At the r2SCAN with semicore states level, a Zn atom (bonded to 4 O at 1.93 to 2.00 Å) in amorphous InGaZnO4 of low density (5.53 g/cm³) (defect-free, quenched sample 7) (remark: such values missed their lab check; a learned potential made the glass; the sign means little, as η is near 1) shows a ⁶⁷Zn quadrupolar coupling constant C_Q of 16.3 MHz.